DFT results

HSE06 hybrid DFT run on monoclinic HfO2 [P21/c], Y on Hf's site next to interstitial Li, charge -1, spin 1/2, about C1 symmetry, nucleus: Hf with 7 O at 2.05 to 2.26 Å, 5.62 Å from the atom with the most spin (remark: hardly checked against measurements for such a metal; this charge is never the stable one; the orbital term is left out, and may be large; the isotropic part lacks core polarization) finished: principal ¹⁷⁷Hf hyperfine value (smallest in size) = 16.7 MHz, principal ¹⁷⁷Hf hyperfine value (middle in size) = 17.8 MHz, principal ¹⁷⁷Hf hyperfine value (largest in size) = 18.3 MHz